First-principles data

We ran DD-PBE0 on InAlCl$_{6}$ (space group C2) and found that its optical absorption threshold at 10 per micron is 6.887 eV, its reflectivity at 589 nm is 7.292 %, its RI at 589 nm is 1.740, its imaginary part of the refractive index at 589 nm is 0.000, its RI at 193 nm is 2.039 and its imaginary part of the refractive index at 193 nm is 0.000.
When α-BaCu$_{2}$Se$_{2}$ (+3% (001) biaxial strain, out-of-plane dimension fixed) is calculated with PBEsol, the optical absorption threshold at 10 per micron is 1.719 eV, the reflectivity at 589 nm is 35.73 %, the RI at 589 nm is 3.773, the imaginary part of the refractive index at 589 nm is 0.837, the RI at 193 nm is 1.822 and the imaginary part of the refractive index at 193 nm is 2.158.
When ZnPtO$_{3}$ (space group Cmmm) is calculated with HSE06, the optical absorption threshold at 10 per micron is 3.603 eV, the reflectivity at 589 nm is 19.56 %, the RI at 589 nm is 2.586, the imaginary part of the refractive index at 589 nm is 0.000, the RI at 193 nm is 2.520 and the imaginary part of the refractive index at 193 nm is 1.982.
We ran HSE06 on M'-lutetium tantalate (remark: doubtful: the result may have an error that comes from the set-up or the analysis) and found that its optical absorption threshold at 10 per micron is 6.204 eV, its reflectivity at 589 nm is 12.38 %, its RI at 589 nm is 2.086, its RI at 193 nm is 3.010 and its imaginary part of the refractive index at 193 nm is 0.371.
We ran r2SCAN on CsKCa$_{2}$Sb$_{2}$ (space group P4mm) and found that its optical absorption threshold at 10 per micron is 2.379 eV, its reflectivity at 589 nm is 27.29 %, its RI at 589 nm is 3.186, its imaginary part of the refractive index at 589 nm is 0.072, its RI at 193 nm is 1.029 and its imaginary part of the refractive index at 193 nm is 1.280.
We ran r2SCAN on Al$_{2}$Ga$_{2}$Sb$_{3}$As (space group P3m1) and found that its optical absorption threshold at 10 per micron is 2.187 eV, its reflectivity at 589 nm is 37.72 %, its RI at 589 nm is 4.148, its imaginary part of the refractive index at 589 nm is 0.372, its RI at 193 nm is 0.993 and its imaginary part of the refractive index at 193 nm is 2.446.
When Ca2AlTaO6 (space group Fm-3m) (on the lattice of Sr2AlTaO6) is calculated with HLE17, the optical absorption threshold at 10 per micron is 4.522 eV, the reflectivity at 589 nm is 12.75 %, the RI at 589 nm is 2.111, the imaginary part of the refractive index at 589 nm is 0.000, the RI at 193 nm is 1.990 and the imaginary part of the refractive index at 193 nm is 0.811.
We ran DD-r2SCANH on BiMoN3 (space group Ama2) and found that its optical absorption threshold at 10 per micron is 1.928 eV, its reflectivity at 589 nm is 37.44 %, its RI at 589 nm is 3.927, its imaginary part of the refractive index at 589 nm is 0.913, its RI at 193 nm is 2.143 and its imaginary part of the refractive index at 193 nm is 1.911.